CoAuS$_2$ (P6$_3$/mmc, hexagonal) | r2SCAN + spin-orbit coupling (remark: The undoped crystal's own electrons and holes change the coefficient by 10 μV/K or more up to 10¹⁹ per cm³ at 600 K and up to 10²⁰ at 900 K, and the second set's often at heavier doping and lower temperature too. Those values, of which some even have their sign reversed, hang on the gap, and on giving electrons and holes the same relaxation time. r2SCAN usually makes a gap too narrow. HSE06 gives these bands a gap of 1.17 eV) | intrinsic S$_{cc}$(600 K): -108 μV K⁻¹ | intrinsic S$_{cc}$(900 K): -116 μV K⁻¹
SiTe$_2$ (silicon ditelluride) (P2$_1$/c, monoclinic) | HSE06 + spin-orbit coupling | thermopower S at 900 K (undoped, direction of second-highest electrical conductivity): -42 μV K⁻¹ | thermoelectric power of the undoped crystal along its least conducting principal axis at 600 K: -36 μV K⁻¹
Bi4As2S3 (P-3m1) | HSE06 + spin-orbit coupling | intrinsic Seebeck coefficient at 900 K: 30 μV K⁻¹
Sr$_3$BiAs (Pmmn, orthorhombic) | HSE06 + spin-orbit coupling | Seebeck tensor component S$_{bb}$ at 600 K without doping: -35 μV K⁻¹ | Seebeck tensor component S$_{bb}$ at 900 K without doping: 10 μV K⁻¹
SrGeSe$_2$ (Pmc2$_1$, orthorhombic) | r2SCAN + spin-orbit coupling (remark: The undoped crystal's own electrons and holes change the coefficient by 10 μV/K or more up to 10¹⁸ per cm³ at 900 K, and the second set's often at heavier doping and lower temperature too. Those values hang on the gap, and on giving electrons and holes the same relaxation time. r2SCAN usually makes a gap too narrow. HSE06 gives these bands a gap of 1.07 eV) | undoped a-axis Seebeck coefficient at 600 K: 4 μV K⁻¹
CdO (R3m) | HSE06 + spin-orbit coupling | undoped a-axis Seebeck coefficient at 600 K: -701 μV K⁻¹ | undoped a-axis Seebeck coefficient at 900 K: -460 μV K⁻¹ | intrinsic S$_{cc}$(600 K): -762 μV K⁻¹ | intrinsic S$_{cc}$(900 K): -504 μV K⁻¹
InTeS (P2$_1$/c, monoclinic) | r2SCAN + spin-orbit coupling (remark: The undoped crystal's own electrons and holes change the coefficient by 10 μV/K or more up to 10¹⁹ per cm³ at 300 K, up to 10²⁰ at 600 K and up to 10²⁰ at 900 K, and the second set's often at heavier doping and lower temperature too. Those values hang on the gap, and on giving electrons and holes the same relaxation time. r2SCAN usually makes a gap too narrow. HSE06 gives these bands a gap of 0.46 eV) | intrinsic Seebeck coefficient at 300 K: 21 μV K⁻¹ | intrinsic Seebeck coefficient at 600 K: 29 μV K⁻¹ | intrinsic Seebeck coefficient at 900 K: 19 μV K⁻¹
As2SeS2 (P21/c) | HSE06 + spin-orbit coupling | thermopower S at 900 K (undoped, direction of second-highest electrical conductivity): -92 μV K⁻¹ | thermoelectric power of the undoped crystal along its least conducting principal axis at 900 K: -6 μV K⁻¹
Sr$_2$Mg$_2$As$_3$ (C2/m, monoclinic) | r2SCAN + spin-orbit coupling (remark: The undoped crystal's own electrons and holes change the coefficient by 10 μV/K or more up to 10¹⁸ per cm³ at 600 K and up to 10¹⁹ at 900 K, and the second set's often at heavier doping and lower temperature too. Those values hang on the gap, and on giving electrons and holes the same relaxation time. r2SCAN usually makes a gap too narrow. HSE06 gives these bands a gap of 1.00 eV) | intrinsic Seebeck coefficient at 300 K: -11 μV K⁻¹
rhombohedral Sb2Se3 (R-3m) | r2SCAN + spin-orbit coupling (remark: The undoped crystal's own electrons and holes change the coefficient by 10 μV/K or more up to 10¹⁸ per cm³ at 300 K, up to 10¹⁹ at 600 K and up to 10²⁰ at 900 K, and the second set's often at heavier doping and lower temperature too. Those values hang on the gap, and on giving electrons and holes the same relaxation time. r2SCAN usually makes a gap too narrow. HSE06 gives these bands a gap of 0.19 eV) | undoped a-axis Seebeck coefficient at 600 K: -32 μV K⁻¹ | undoped a-axis Seebeck coefficient at 900 K: -15 μV K⁻¹
Bi$_2$Te$_2$Se (P2$_1$/m, monoclinic) | HSE06 + spin-orbit coupling | thermopower S at 600 K (undoped, direction of second-highest electrical conductivity): -28 μV K⁻¹
Sb$_2$S$_3$ (antimony(III) sulfide) (C2/m, monoclinic) | r2SCAN + spin-orbit coupling (remark: The undoped crystal's own electrons and holes change the coefficient by 10 μV/K or more up to 10¹⁸ per cm³ at 900 K, and the second set's often at heavier doping and lower temperature too. Those values hang on the gap, and on giving electrons and holes the same relaxation time. r2SCAN usually makes a gap too narrow. HSE06 gives these bands a gap of 1.69 eV) | Seebeck coefficient along the most conductive principal axis at 600 K without doping: -590 μV K⁻¹ | thermopower S at 600 K (undoped, direction of second-highest electrical conductivity): -958 μV K⁻¹ | thermoelectric power of the undoped crystal along its least conducting principal axis at 600 K: -107 μV K⁻¹
Ag$_4$TiSe$_4$ (I$\bar{4}$2m, tetragonal) | r2SCAN + spin-orbit coupling (remark: The undoped crystal's own electrons and holes change the coefficient by 10 μV/K or more up to 10¹⁸ per cm³ at 900 K, and the second set's often at heavier doping and lower temperature too. Those values hang on the gap, and on giving electrons and holes the same relaxation time. r2SCAN usually makes a gap too narrow. HSE06 gives these bands a gap of 1.92 eV) | intrinsic S$_{cc}$(600 K): -612 μV K⁻¹
Ba$_4$MgSi$_2$N$_6$ (Fddd, orthorhombic) | r2SCAN + spin-orbit coupling | undoped a-axis Seebeck coefficient at 900 K: -618 μV K⁻¹ | Seebeck tensor component S$_{bb}$ at 900 K without doping: -188 μV K⁻¹ | intrinsic S$_{cc}$(900 K): -895 μV K⁻¹
Cs$_2$LiVS$_4$ (Fddd, orthorhombic) | r2SCAN + spin-orbit coupling | intrinsic Seebeck coefficient at 900 K: -172 μV K⁻¹
Hf$_2$N$_2$Se (P6$_3$/mmc, hexagonal) | HSE06 + spin-orbit coupling | intrinsic Seebeck coefficient at 600 K: -233 μV K⁻¹ | intrinsic Seebeck coefficient at 900 K: -192 μV K⁻¹